DFT results

| compound | case | method | remark | result |
|---|---|---|---|---|
| Ti at the Σ11 (113)[1-10] symmetric tilt grain boundary in fcc Ir | substituting for Ir, 8.16 solute atoms per nm² | PBEsol + spin-orbit coupling + Landauer transport | the same calculation in r2SCAN missed its lab check on pure metals' clean boundaries; the solute hardly binds there; the solute's site lies off the boundary plane; may not be converged | solute-induced increase in specific grain boundary resistance 0.904 fΩ m²; resistance-area product 1.23 fΩ m²; average electron reflection coefficient 70.5 %; Landauer–Büttiker conductance per unit area 0.5719 ×10¹⁵ S/m² |
| Σ75 52.2° asymmetric (3 -4 0)/(2 -11 10) GB in fcc Cu with segregated H | lowest arrangement found, 2.09 solute atoms per nm² | LAK + Landauer transport | the same calculation in r2SCAN missed its lab check on pure metals' clean boundaries; the solute changed the boundary's structure; may depend on the cell's size; may not be converged | solute-induced increase in specific grain boundary resistance 0.030 fΩ m²; resistance-area product 0.232 fΩ m²; average electron reflection coefficient 21.3 %; Landauer–Büttiker conductance per unit area 0.9181 ×10¹⁵ S/m² |
| CsCl-type NiAl bicrystal with Cu-for-Al substitution at its Σ5 (310)[001] symmetric tilt boundary | 1.29 solute atoms per nm² | LAK + Landauer transport | the same calculation in r2SCAN missed its lab check on pure metals' clean boundaries; may not be converged | solute-induced increase in specific grain boundary resistance -0.034 fΩ m²; resistance-area product 0.561 fΩ m²; average electron reflection coefficient 35.9 %; Landauer–Büttiker conductance per unit area 0.6400 ×10¹⁵ S/m² |
| Ag at the Σ3 STGB (boundary plane (111), tilt axis [1-10]) in bcc Mo | substituting for Mo, 5.82 solute atoms per nm² | PBEsol + Landauer transport | the same calculation in r2SCAN missed its lab check on pure metals' clean boundaries; may not be converged | solute-induced increase in specific grain boundary resistance 0.541 fΩ m²; resistance-area product 1.31 fΩ m²; average electron reflection coefficient 62.2 %; Landauer–Büttiker conductance per unit area 0.4733 ×10¹⁵ S/m² |
| W substituting for Cu at the (101)[010] symmetric tilt grain boundary in θ-CuAl2 | 4.34 solute atoms per nm² | LAK + Landauer transport | the same calculation in r2SCAN missed its lab check on pure metals' clean boundaries; a lower structure of the clean boundary exists; the solute changed the boundary's structure; may not be converged | solute-induced increase in specific grain boundary resistance 1.84 fΩ m²; resistance-area product 2.51 fΩ m²; average electron reflection coefficient 70.6 %; Landauer–Büttiker conductance per unit area 0.2810 ×10¹⁵ S/m² |
| Σ5 (210) symmetric tilt grain boundary about the [001] axis in L12 Al<sub>3</sub>Sc, with Ru substituting for Sc | 0.89 solute atoms per nm² | LAK + Landauer transport | the same calculation in r2SCAN missed its lab check on pure metals' clean boundaries; may not be converged; the boundary changed form in its last relaxation | solute-induced increase in specific grain boundary resistance 0.34 fΩ m²; resistance-area product 1.90 fΩ m²; average electron reflection coefficient 52.2 %; Landauer–Büttiker conductance per unit area 0.2748 ×10¹⁵ S/m² |
| Co substituting for Ru at the Σ3 (112)[1-10] symmetric tilt grain boundary in CsCl-type RuAl | 2.29 solute atoms per nm² | PBEsol + Landauer transport | the same calculation in r2SCAN missed its lab check on pure metals' clean boundaries; what a magnetic solute adds depends strongly on the functional; the functionals differ on the solute's moment; may not be converged | solute-induced increase in specific grain boundary resistance 0.153 fΩ m²; resistance-area product 0.775 fΩ m²; average electron reflection coefficient 51.5 %; Landauer–Büttiker conductance per unit area 0.6640 ×10¹⁵ S/m² |
| O interstitial solute at the 86° (8 -9 1 5)/(4 -3 -1 -15) asymmetric GB in hcp-Ru | site ranked 1 of 143 from the most stable by a learned potential, 0.97 solute atoms per nm² | r2SCAN + Landauer transport | this method missed its lab check on pure metals' clean boundaries | solute-induced increase in specific grain boundary resistance 0.037 fΩ m²; resistance-area product 0.851 fΩ m²; mean electron reflection probability for incidence from the (8 -9 1 5) grain 55.4 %; mean electron reflection probability for incidence from the (4 -3 -1 -15) grain 61.1 %; Landauer–Büttiker conductance per unit area 0.6844 ×10¹⁵ S/m² |
| S at the Σ3 (112) symmetric tilt boundary with a [1-10] tilt axis in fcc rhodium | interstitial, 2.83 solute atoms per nm² | LAK + Landauer transport | the same calculation in r2SCAN missed its lab check on pure metals' clean boundaries; the functionals differ widely on the added resistance; may not be converged | solute-induced increase in specific grain boundary resistance 0.014 fΩ m²; resistance-area product 0.362 fΩ m²; average electron reflection coefficient 45.7 %; Landauer–Büttiker conductance per unit area 1.265 ×10¹⁵ S/m² |
| Al-substituted (112)[1-10] STGB (Si site) of C11b MoSi<sub>2</sub> | 1.22 solute atoms per nm² | LAK + Landauer transport | the same calculation in r2SCAN missed its lab check on pure metals' clean boundaries; may not be converged; sensitive to the cell, as the crystal has few channels | solute-induced increase in specific grain boundary resistance 4.5 fΩ m²; resistance-area product 20.8 fΩ m²; average electron reflection coefficient 70.8 %; Landauer–Büttiker conductance per unit area 0.03397 ×10¹⁵ S/m² |
| interstitial H at the Σ9 (221)[1-10] symmetric tilt grain boundary in fluorite CoSi2 | 2.36 solute atoms per nm² | PBEsol + Landauer transport | the same calculation in r2SCAN missed its lab check on pure metals' clean boundaries; may not be converged | solute-induced increase in specific grain boundary resistance 0.13 fΩ m²; resistance-area product 2.03 fΩ m²; average electron reflection coefficient 62.4 %; Landauer–Büttiker conductance per unit area 0.3079 ×10¹⁵ S/m² |